1. B3Co4 in #15: rev-vdW-DF2 magnetic moment 0.10 μB per atom